Simulation summary

transition-state theory on optB88-vdW//r2SCAN+rVV10 gives the reaction Hf(NMe2)4 → Hf(NMe2)3* + NMe2* (Hf(NMe2)4 = tetrakis(dimethylamido)hafnium) at a full inhibitor layer of isopropanol (bound by iPrOH → C3H7O* + ½ H2; 3.4 per nm²), less one molecule per cell, on clean (111) surface of copper (A = 1.48 nm², P = 10 Pa) (remark: not checked against measurements; an unconfirmed saddle; the inhibitors move aside, over an unknown barrier; with estimated vibrations) a decadic logarithm of the rate coefficient in s⁻¹ for reaction out of the adsorbed state at 250 °C of -4.9.

rev-vdW-DF2//r2SCAN+rVV10 predicts that the reaction [C5H15NSi]* + HfCl4 → [C5H15NSi]·HfCl4 at a full inhibitor layer of (dimethylamino)trimethylsilane (bound by SiMe3(NMe2) → SiMe3(NMe2)*; 0.9 per nm²) on amorphous Al2O3 with a surface F density of 7.2 nm⁻² (in-plane cell area 1.11 nm²) (remark: not checked against measurements; one patch of a glass that a learned potential made; the slab has a lower form) has an apparent barrier (transition state vs. separated reactants) of 1.15 eV, an Ea from the adsorbed state of 2.29 eV, a reaction energy from the separated reactants to the adsorbed products of 0.37 eV and a net reaction energy with reactants and products at infinite separation of 1.11 eV.

HSE06-D3(BJ)//r2SCAN+rVV10 predicts that the reaction O-H* + MoCl5 → O-MoCl4* + HCl at a full inhibitor layer of octylphosphonic acid (bound by OctPO3H2 + OH* → PC8H18O3* + H2O; 4.1 per nm²), less one molecule per cell, on a-SiO2 slab with 4.1 surface OH per nm² (in-plane cell area 1.45 nm²) (remark: not checked against measurements; one patch of a glass that a learned potential made; the reference layer relaxed to a lower form; the slab has a lower form) has a reaction energy from the separated reactants to the adsorbed products of -0.98 eV.

r2SCAN+rVV10 gives the reaction Ru(tmm)(CO)3 → Ru(tmm)(CO)2* + CO* (Ru(tmm)(CO)3 = tricarbonyl(trimethylenemethane)ruthenium) at a full inhibitor layer of butanoic acid (bound by nPrCOOH → C4H7O2* + ½ H2; 5.6 per nm²), less one molecule per cell, on bare TiN(100) slab (in-plane cell area 1.78 nm²) (remark: not checked against measurements; a higher saddle may lie on the way; from a constrained structure, not a true saddle) an apparent barrier (transition state vs. separated reactants) of 2.04 eV and a ΔETS, inhibited minus uninhibited surface, each at its best site of 2.81 eV.

transition-state theory on optB88-vdW//r2SCAN+rVV10 gives the reaction O-H* + Hf(NMe2)4 → O-Hf(NMe2)3* + HNMe2 (Hf(NMe2)4 = tetrakis(dimethylamido)hafnium) at a full inhibitor layer of (dimethylamino)trimethylsilane (bound by SiMe3(NMe2) + H* → SiC3H9* + C2H7N; 2.5 per nm²), less one molecule per cell, on amorphous Si2N2O with 1.7 NH2, 3.4 OH and 3.4 NH per nm² (1.18 nm² cell, gas at 10 Pa) (remark: not checked against measurements; its edge-sharing tetrahedra may be unusually reactive; one patch of a glass that a learned potential made; the slab has a lower form; with estimated vibrations) an Ea(from adsorbed state, 250 °C) in the Arrhenius rate law of 0.59 eV, a decadic logarithm of the rate coefficient in s⁻¹ for reaction out of the adsorbed state at 250 °C of 2.8, a log10 of the reverse rate constant in s⁻¹ at 250 °C of 7.1 and a log10 γ (γ = reaction probability per collision) at 250 °C of -6.5.

transition-state theory on rev-vdW-DF2//r2SCAN+rVV10 predicts that the reaction RuO4 → RuO3* + O* at a full inhibitor layer of acetic acid (bound by AcOH → C2H3O2* + ½ H2; 7.6 per nm²) on clean (0001) surface of ruthenium (A = 1.57 nm², P = 10 Pa) (remark: not checked against measurements; each molecule is taken to wait as the bound ion; from a constrained structure, not a true saddle; the adsorbed precursor is ionized, so this holds only at about one per cell; the inhibitors move aside, over an unknown barrier; the top may be a constrained point on the way into the layer; with estimated vibrations) has a decadic logarithm of the rate coefficient in s⁻¹ for reaction out of the adsorbed state at 250 °C of -2.7.

ωB97M-V//r2SCAN+rVV10 predicts that the reaction O-H* + MoF6 → O-MoF5* + HF (with that O pulled off the surface) on hydroxyl-covered (-111) face of monoclinic-phase HfO2 with 2.3 singly coordinated and 2.3 bridging OH species per nm² (in-plane cell area 1.31 nm²) (remark: not checked against measurements) has a net reaction energy with reactants and products at infinite separation of -3.01 eV.

transition-state theory on r2SCAN+rVV10 predicts that the reaction Si(NCO)4 → SiC4N4O4* (in which the surface's Si-N bond parts) on amorphous Si3N4 with 4.3 NH2 and 4.3 NH per nm² (1.16 nm² cell, gas at 10 Pa) (remark: this method missed its lab check on sticking probabilities; its edge-sharing tetrahedra may be unusually reactive; one patch of a glass that a learned potential made; the adsorbed and transition states count from slightly different forms of the surface; the reference surface relaxed to a lower form; the slab has a lower form; the surface rearranged as it relaxed; with estimated vibrations) has a log10(A / s⁻¹) for the reaction from the adsorbed state at 250 °C of 11.1 and a decadic logarithm of the rate coefficient in s⁻¹ for reaction out of the adsorbed state at 250 °C of 3.1.